Calculated properties

| Formula | System | Method | Remark | Result |
|---|---|---|---|---|
| amorphous Ga-Zn oxide (Ga:Zn = 1:2) | O atom (bonded to 1 Ga and 3 Zn; 3.05 Å from the defect) at an O vacancy holding one H (charge -1; as H on metal; the missing O was bonded to 2 Ga and 1 Zn; nearest metals Zn at 1.8 Å, Ga at 1.9 Å, Ga at 2.1 Å, Zn at 2.7 Å and Ga at 3.4 Å) | LAK on r2SCAN geometries | such values missed their lab check; a learned potential made the glass; metals trap two of the electrons, and in HSE06 such forms are almost never as stable as charge +1 | ¹⁷O NMR quadrupolar coupling parameter C_Q 2.10 MHz |
| a-InGaZnO4 (low density, 5.53 g/cc) | O atom (bonded to 1 In and 3 Zn; 3.91 Å from the defect) at an O vacancy holding one H (charge -1; as H on metal; the missing O was bonded to 1 Ga and 2 Zn; nearest metals Zn at 1.2 Å, Zn at 1.8 Å, Ga at 1.9 Å, Zn at 3.3 Å and Ga at 3.8 Å) | HSE06 on r2SCAN geometries | such values missed their lab check; a learned potential made the glass; it may ionize in a larger cell; metals trap two of the electrons, and in HSE06 such forms are almost never as stable as charge +1 | ¹⁷O NMR quadrupolar coupling parameter C_Q 1.84 MHz |
| amorphous indium gallium oxide with an atomic In:Ga ratio of 2:1 | O atom (bonded to 3 In and 1 Ga; 3.55 Å from the defect) at interstitial H (charge -1; as a hydroxyl; nearest metals In at 2.1 Å, In at 2.4 Å, In at 2.4 Å, In at 2.7 Å and In at 2.8 Å) | r²SCAN | such values missed their lab check; a learned potential made the glass; the structure isn't a minimum in HSE06; it may ionize in a larger cell; metals trap two of the electrons, and in HSE06 such forms are almost never as stable as charge +1 | ¹⁷O NMR quadrupolar coupling parameter C_Q 1.48 MHz; EFG asymmetry parameter η 0.33 |
| a-In–Ga–Zn–O with cation ratio In:Ga:Zn = 10:1:1 | O atom (bonded to 3 In and 1 Ga; 3.59 Å from the defect) at an O vacancy (charge +2; the missing O was bonded to 4 In; nearest metals In at 2.1 Å, In at 2.2 Å, In at 2.5 Å, In at 2.7 Å and In at 3.0 Å) | r²SCAN | such values missed their lab check; a learned potential made the glass; includes a lasting rearrangement of the glass | ¹⁷O NMR quadrupolar coupling parameter C_Q 3.23 MHz; EFG asymmetry parameter η 0.31 |
| amorphous indium zinc oxide with an atomic In:Zn ratio of 1:3 | O atom (bonded to 1 In and 2 Zn at 1.88 to 2.10 Å), defect-free quenched configuration #6 | r2SCAN with semicore states | such values missed their lab check; a learned potential made the glass | ¹⁷O NMR quadrupolar coupling parameter C_Q 2.87 MHz |
| amorphous In-Ga-Zn oxide (In:Ga:Zn = 2:3:1) | O atom (bonded to 2 Ga and 2 Zn; to 1 In, 2 Ga and 1 Zn without the defect; 3.40 Å from the defect) at an O vacancy (charge 0; the missing O was bonded to 2 In, 1 Ga and 1 Zn; nearest metals In at 1.9 Å, Ga at 2.2 Å, Zn at 2.4 Å, In at 2.8 Å and Ga at 3.5 Å) | r²SCAN | such values missed their lab check; a learned potential made the glass | ¹⁷O NMR quadrupolar coupling parameter C_Q 3.90 MHz; EFG asymmetry parameter η 0.15 |
| a-In–Ga–Zn–O with cation ratio In:Ga:Zn = 1:3:6 | O atom (bonded to 1 Ga and 2 Zn at 1.83 to 1.93 Å), defect-free quenched configuration #8 | r2SCAN with semicore states | such values missed their lab check; a learned potential made the glass | ¹⁷O NMR quadrupolar coupling parameter C_Q 4.21 MHz |
| a-In–Ga–Zn–O with cation ratio In:Ga:Zn = 1:3:2 | O atom (of a hydroxyl; neighbours Ga at 1.91 Å (which has 5 O), Zn at 2.07 Å (5 O); H at 0.971 Å; 0.97 Å from the defect) at interstitial H (charge +1; as a hydroxyl; nearest metals Ga at 2.3 Å, Ga at 2.4 Å, Zn at 2.5 Å, Zn at 2.9 Å and Ga at 3.1 Å) | LAK on r2SCAN geometries | such values missed their lab check; a learned potential made the glass; includes a lasting rearrangement of the glass | ¹⁷O NMR quadrupolar coupling parameter C_Q -6.76 MHz; EFG asymmetry parameter η 0.66 |
| a-In–Ga–Zn–O with cation ratio In:Ga:Zn = 3:1:2 | O atom (bonded to 1 In, 1 Ga and 1 Zn; 3.33 Å from the defect) at interstitial H (charge -1; as H on metal; nearest metals Ga at 1.7 Å, In at 1.9 Å, In at 2.3 Å, Zn at 3.2 Å and Ga at 3.5 Å) | HSE06 on r2SCAN geometries | such values missed their lab check; a learned potential made the glass; usually not the lowest form at this charge | ¹⁷O NMR quadrupolar coupling parameter C_Q 3.79 MHz |
| a-In–Ga–Zn–O with cation ratio In:Ga:Zn = 1:2:1 | O atom (bonded to 2 Ga and 1 Zn at 1.83 to 2.01 Å), defect-free quenched configuration #8 | r2SCAN with semicore states | such values missed their lab check; a learned potential made the glass | ¹⁷O NMR quadrupolar coupling parameter C_Q 5.56 MHz |
| amorphous In-Zn oxide (In:Zn = 5:1) | O atom (bonded to 2 In and 2 Zn; 3.20 Å from the defect) at interstitial H (charge +1; as a hydroxyl; nearest metals Zn at 2.5 Å, Zn at 2.5 Å, In at 2.7 Å, In at 2.7 Å and In at 2.8 Å) | LAK on r2SCAN geometries | such values missed their lab check; a learned potential made the glass | ¹⁷O NMR quadrupolar coupling parameter C_Q 3.96 MHz |
| amorphous indium gallium oxide with an atomic In:Ga ratio of 1:2 | O atom (bonded to 1 In and 2 Ga; 3.76 Å from the defect) at an O vacancy holding two H (charge +2; as one H on metal and a hydroxyl; the missing O was bonded to 2 In and 1 Ga; nearest metals Ga at 1.9 Å, In at 2.7 Å, Ga at 3.0 Å, Ga at 3.2 Å and In at 3.4 Å) | r²SCAN | such values missed their lab check; a learned potential made the glass | ¹⁷O NMR quadrupolar coupling parameter C_Q 5.73 MHz; EFG asymmetry parameter η 0.29 |
| a-In–Ga–Zn–O with cation ratio In:Ga:Zn = 1:4:1 | O atom (bonded to 1 In, 1 Ga and 1 Zn; 3.30 Å from the defect) at an O vacancy (charge 0; the missing O was bonded to 1 In and 2 Ga; nearest metals Ga at 1.8 Å, In at 1.8 Å, Ga at 2.6 Å, Ga at 3.3 Å and Ga at 3.3 Å) | r²SCAN | such values missed their lab check; a learned potential made the glass | ¹⁷O NMR quadrupolar coupling parameter C_Q 5.18 MHz; EFG asymmetry parameter η 0.16 |
| amorphous In-Zn oxide (In:Zn = 2:1) | O atom (bonded to 3 In; 3.77 Å from the defect) at interstitial H (charge -1; as H on metal; nearest metals In at 1.8 Å, In at 1.8 Å, In at 3.2 Å, In at 3.5 Å and In at 3.6 Å) | HSE06 on r2SCAN geometries | such values missed their lab check; a learned potential made the glass; usually not the lowest form at this charge; includes a lasting rearrangement of the glass | ¹⁷O NMR quadrupolar coupling parameter C_Q 3.61 MHz |
| amorphous In-Ga-Zn oxide (In:Ga:Zn = 4:1:1) | O atom (bonded to 2 In and 1 Ga; 3.68 Å from the defect) at interstitial H (charge -1; as a hydroxyl; nearest metals Zn at 2.4 Å, In at 2.6 Å, In at 2.7 Å, In at 3.0 Å and In at 3.3 Å) | LAK on r2SCAN geometries | such values missed their lab check; a learned potential made the glass; metals trap two of the electrons, and in HSE06 such forms are almost never as stable as charge +1; includes a lasting rearrangement of the glass | ¹⁷O NMR quadrupolar coupling parameter C_Q 3.99 MHz |
| amorphous indium gallium oxide with an atomic In:Ga ratio of 1:5 | O atom (bonded to 1 In and 2 Ga; 2.07 Å from the defect) at an O vacancy (charge +2; the missing O was bonded to 4 Ga; nearest metals Ga at 2.1 Å, Ga at 2.3 Å, Ga at 2.4 Å, Ga at 2.7 Å and Ga at 3.1 Å) | LAK on r2SCAN geometries | such values missed their lab check; a learned potential made the glass; includes a lasting rearrangement of the glass | ¹⁷O NMR quadrupolar coupling parameter C_Q 4.96 MHz |
| amorphous In-Ga oxide (In:Ga = 1:1) | O atom (bonded to 2 In and 1 Ga; 2.59 Å from the defect) at an O vacancy holding one H (charge -1; as H on metal; the missing O was bonded to 2 In and 2 Ga; nearest metals Ga at 1.9 Å, In at 2.1 Å, In at 2.2 Å, Ga at 2.3 Å and Ga at 3.6 Å) | HSE06 on r2SCAN geometries | such values missed their lab check; a learned potential made the glass; metals trap two of the electrons, and in HSE06 such forms are almost never as stable as charge +1 | ¹⁷O NMR quadrupolar coupling parameter C_Q 5.70 MHz |
| In2O3 (amorphous) | O atom (bonded to 4 In; 3.00 Å from the defect) at interstitial H (charge -1; as H on metal; nearest metals In at 1.9 Å, In at 2.8 Å, In at 2.8 Å, In at 3.1 Å and In at 3.5 Å) | LAK on r2SCAN geometries | such values missed their lab check; a learned potential made the glass; usually not the lowest form at this charge | ¹⁷O NMR quadrupolar coupling parameter C_Q -3.14 MHz |
| amorphous Ga-Zn oxide (Ga:Zn = 1:5) | O atom (bonded to 1 Ga and 2 Zn at 1.82 to 1.97 Å) (the higher in coupling of 2 such), defect-free, quenched sample 4 | LAK on r2SCAN geometries | such values missed their lab check; a learned potential made the glass | ¹⁷O NMR quadrupolar coupling parameter C_Q 5.18 MHz |
| amorphous In-Ga-Zn oxide (In:Ga:Zn = 5:1:3) | O atom (bonded to 2 In and 1 Ga; 3.53 Å from the defect) at an O vacancy holding one H (charge -1; as H on metal; the missing O was bonded to 4 In; nearest metals In at 1.8 Å, In at 1.9 Å, In at 2.1 Å, In at 2.8 Å and Ga at 3.7 Å) | HSE06 on r2SCAN geometries | such values missed their lab check; a learned potential made the glass; it may ionize in a larger cell; metals trap two of the electrons, and in HSE06 such forms are almost never as stable as charge +1 | ¹⁷O NMR quadrupolar coupling parameter C_Q 4.66 MHz |
| amorphous gallium zinc oxide with an atomic Ga:Zn ratio of 5:1 | O atom (bonded to 3 Ga at 1.80 to 1.88 Å), defect-free quenched configuration #4 | r2SCAN with semicore states | such values missed their lab check; a learned potential made the glass | ¹⁷O NMR quadrupolar coupling parameter C_Q 4.64 MHz |
| a-In–Ga–Zn–O with cation ratio In:Ga:Zn = 1:1:2 | O atom (bonded to 1 Ga and 3 Zn; 3.69 Å from the defect) at an O vacancy holding two H (charge 0; as two H on metals; the missing O was bonded to 1 Ga and 2 Zn; nearest metals Ga at 1.9 Å, Zn at 1.9 Å, Zn at 2.1 Å, Zn at 3.1 Å and Ga at 3.3 Å) | r²SCAN | such values missed their lab check; a learned potential made the glass | ¹⁷O NMR quadrupolar coupling parameter C_Q 1.89 MHz; EFG asymmetry parameter η 0.71 |
| amorphous indium zinc oxide with an atomic In:Zn ratio of 1:2 | O atom (bonded to 4 Zn at 1.95 to 2.01 Å), defect-free quenched configuration #7 | LAK on r2SCAN geometries | such values missed their lab check; a learned potential made the glass | ¹⁷O NMR quadrupolar coupling parameter C_Q 2.59 MHz |
| a-In–Ga–Zn–O with cation ratio In:Ga:Zn = 5:1:6 | O atom (of a hydroxyl; neighbours In at 2.26 Å (which has 6 O), In at 2.37 Å (6 O), In at 2.39 Å (5 O); H at 0.973 Å; 0.97 Å from the defect) at interstitial H (charge -1; as a hydroxyl; nearest metals Zn at 2.6 Å, In at 2.7 Å, Ga at 2.8 Å, In at 2.9 Å and In at 2.9 Å) | r²SCAN | such values missed their lab check; a learned potential made the glass; it may ionize in a larger cell; metals trap two of the electrons, and in HSE06 such forms are almost never as stable as charge +1 | ¹⁷O NMR quadrupolar coupling parameter C_Q -5.51 MHz; EFG asymmetry parameter η 0.40 |